Computed values

At the r2SCAN meta-GGA level, scandium incorporated on the molybdenum sublattice (Sc_Mo) in alpha-molybdenum diboride (1 in every 8 substituted) shows a unit-cell parameter a of 3.032 Å, a lattice constant c of 3.318 Å, a doped-site bond distance d_avg, averaged over the 12 nearest neighbours of 2.420 Å and a per-atom volume change ΔV/V0 of 0.864 %. According to r2SCAN+SOC, orthorhombic NbW (Amm2, No. 38) has a theoretical electronic band gap of 0.0 eV. At the DFT (PBEsol) level, monoclinic Sc8Cd3Ag (C2/m, No. 12) shows an E_f of -0.2 eV per atom. At the DFT-LDA level, monoclinic Mg2Ga2Al3 (C2/m, No. 12) shows a density of states N(E) averaged over approximately EF ± 0.2 eV of 0.295 states/eV per atom. According to HSE06+D3(BJ), trigonal Pt5S3Se5Te2 (P3m1, No. 156) (remark: doubtful: it relaxed to a cell whose proportions differ from the given one's by over 8%) has an E_f of -0.4 eV per atom. At the DFT-LDA level, monoclinic CaCdI4 (C2/m, No. 12) shows a theoretical max. energy gap near EF of 2.160 eV and a theoretical energy of the lowest unoccupied state relative to the highest occupied state of 2.160 eV. At the HSE06 hybrid DFT level, rhombohedral Co2PtNi3 (R-3m, No. 166) (remark: doubtful: the cells may be in different spin or electronic states, so their differences needn't come from the stated change) shows a total magnetic moment per atom of 1.2 Bohr magnetons per atom. At the r2SCAN+rVV10 level, the (010) face of laurionite-type HPbOI (6.3 Å thick) shows an electron affinity of 2.4 eV. According to r2SCAN+SOC, the (0001) face of rhombohedral Ta3W (R-3m, No. 166) (5.6 Å thick) has a theoretical electronic band gap of 0.0 eV. According to mBEEF, manganese incorporated on the silicon sublattice (Mn_Si) in orthorhombic disilicon dinitride oxide (Si2N2O) (Cmc2_1, No. 36) (1 in every 16 substituted) (remark: doubtful: it includes the strain energy of another functional's geometry) has a substitutional energy of 4.2 eV. According to r2SCAN meta-GGA, the (010) face of monoclinic Cs2Cd2SnTe4 (C2/m, No. 12) (7.0 Å thick) has a surface energy of 0.3 J/m². According to HLE16, a 2D form of orthorhombic ordered GeS0.25Se0.75 (Cmc2_1, No. 36) (1-layer-thick film) has an electron band mass of 0.23 m_0. At the mBEEF level, orthorhombic Hf6Fe5Ni (Immm, No. 71) shows a density of states N(E) averaged over approximately EF ± 0.4 eV of 0.562 states/eV per atom. At the DFT (PBEsol) level, a (110)-oriented slab of WTiO4 (thickness ≈ 7 Å, indexed as {100} in the underlying tetragonal cell, Te substituted for the outermost O) shows a mean nearest-neighbour distance of 2.060 Å, a thickness d from the bottommost to the topmost atom of 8.983 Å and a dNN between a substituted site and the rest of the film of 2.607 Å. According to DFT (PBEsol), Nb14VSn (P4/mmm) has a density of states N(E) averaged over approximately EF ± 0.4 eV of 1.144 states/eV per atom. According to DFT-LDA, boron incorporated on the silicon sublattice (B_Si) (site 1 of 4) in orthorhombic Ge2Si2C (Imm2, No. 44) (1 in every 20 substituted) has a density of states N(E) averaged over approximately EF ± 0.4 eV of 0.102 states/eV per atom. At the HISS level, the (10-10) face of trigonal TaCrN (P31m, No. 157) (17.5 Å thick) (remark: doubtful: this k-mesh is coarse for a metal) shows a work function of 4.1 eV. At the r2SCAN meta-GGA level, neutral lithium at an interstitial site (Li_i) in orthorhombic Cd3STe2 (Imm2, No. 44) (30-atom host supercell, chemical potentials taken from the elemental phases) shows a ΔEf of -0.1 eV. At the DFT-LDA level, orthorhombic SrSO2 (Aea2, No. 41) shows a transverse wave speed cT in a polycrystalline solid of 1.783 km s⁻¹ and a ΘD (elastic) of 242.1 K. At the DFT-LDA level, the (110) surface of MgInSnBi (P4mm) (12.2 Å film) (remark: doubtful: the cells may differ in a second way, such as a distortion that only some of them made, so their differences needn't come from the stated change) shows a work function of 4.3 eV. According to r2SCAN+rVV10, a 2D form of monoclinic ordered GaSe0.75S0.25 (C2/m, No. 12) (1-layer-thick film) has an E_f of -0.7 eV per atom. According to r2SCAN meta-GGA, the (10-11) surface of D019 WIr3 (P63/mmc) (6.4 Å film) has a surface energy of 3.4 J/m². According to r2SCAN+D4, Ba2BiSbO6 (C2/m) (remark: doubtful: it includes the strain energy of another functional's geometry) has an E_f of -2.3 eV per atom. According to r2SCAN+D3(BJ), monoclinic TaW3S3Se5 (Pm, No. 6) has a unit-cell parameter a of 5.695 Å, a b-axis lattice constant of 3.290 Å and a lattice constant c of 12.74 Å. According to HSEsol, W2Mn4GeSi (P4/mmm) has a density of states N(E) averaged over approximately EF ± 0.4 eV of 0.181 states/eV per atom. According to DFT (PBEsol), orthorhombic Zn6Te5Se (I222, No. 23) has a median photon energy of the optical transitions of 3.480 eV and a mixing energy relative to ZnTe and ZnSe in the P6422 structure of 8.042 meV/atom. According to HSE06 hybrid DFT, the (010) face of monoclinic CuAlSSe (Cc, No. 9) (3.8 Å thick) has an electron affinity of 3.0 eV. At the DFT (PBEsol) level, the (110) surface of MoNiCu2 (P4mm) (7.3 Å film) shows a surface energy of 2.4 J/m². At the OFR2 level, tetragonal Ca3Ni4Cu4 (I-42m, No. 121) shows a density of states N(E) averaged over approximately EF ± 0.4 eV of 0.705 states/eV per atom. At the r2SCAN+rVV10 level, Li2AgInCl6 (R3) shows a theoretical max. energy gap near EF of 2.724 eV and a theoretical energy of the lowest unoccupied state relative to the highest occupied state of 2.724 eV. At the DFT-LDA level, the (010) surface of CsAsH (C2/m) (11.3 Å film) shows an electron affinity of 2.0 eV. At the HSE06 hybrid DFT level, tantalum incorporated on the yttrium sublattice (Ta_Y) in tetragonal YAuO (P4/nmm, No. 129) (1 in every 8 substituted) shows a substitutional energy of 3.4 eV.